Simulation summary

## orthorhombic LiCuAg3Zn4 in Imm2
HSE06 results
calculated band gap: 0.00 eV

## tetragonal Cs2GeClBr5 in I4mm, silicon incorporated on the germanium sublattice (Si_Ge), 1-in-4 replacement
HSE06 results
calculated gap between filled and empty levels: 2.147 eV

## monoclinic LaBi2Sn3O6Br3 in Cm
MACE-MPA-0 (machine-learned potential) results
volume: 20.9 Å³/atom

## orthorhombic Y5AgZn2 in Fmmm, aluminum incorporated on the zinc sublattice (Al_Zn), 1-in-8 replacement
PBEsol results
substitution energy: -0.16 eV

## orthorhombic titanium aluminide in Pmma
AM05 results
remark: doubtful: it includes the strain energy of another functional's geometry
formation energy: -0.32 eV/atom
experiment: TiAl (P4/mmm): formation enthalpy -75 kJ/mol (298 K)

## hexagonal MoCo5 in P-62m, (10-10) facet, 7.5 Å thick
r2SCAN+rVV10 results
work function: 4.60 eV

## CuAlTe2 in I-42d, Nb substituting for Cu, 1 in 8
r²SCAN results
net spin moment of the cell: 3.999 μB
largest spin moment on one atom: 2.149 μB

## orthorhombic LiCaSb in Pnma, neutral interstitial antimony (Sb_i), 24-atom supercell, referenced to the pure elements
HSE06 results
remark: doubtful: it includes the strain energy of another functional's geometry
formation energy: 3.04 eV

## tetragonal Hf4NbN5 in I4/m, neutral nitrogen vacancy (V_N) (next to 5 Hf and 1 Nb), supercell of 30 atoms
r²SCAN results
density of states within about 0.4 eV of the Fermi level: 0.295 states/eV per atom

## monoclinic ordered SbGaS0.5Te1.5Se in Cm
rev-vdW-DF2 results
remark: doubtful: the cell and its end members may not have kept one structure
energy of mixing from Sb2Ga2SSe5 and Sb2Ga2STe5 in the Cm structure: 17.80 meV/atom

## chalcopyrite zinc silicon arsenide in I-42d, niobium incorporated on the zinc sublattice (Nb_Zn), 1-in-10 replacement
r²SCAN results
remark: doubtful
calculated widest gap near the Fermi level: 0.447 eV
experiment: undoped ZnSiAs2 (chalcopyrite, I-42d): band gap 1.74 eV (300 K)

## monoclinic Hf2Ti2SnS10 in C2/m, 2D form, 1 monolayer
r2SCAN+rVV10+SOC results
remark: doubtful: it includes the strain energy of another functional's geometry
formation energy: -1.41 eV/atom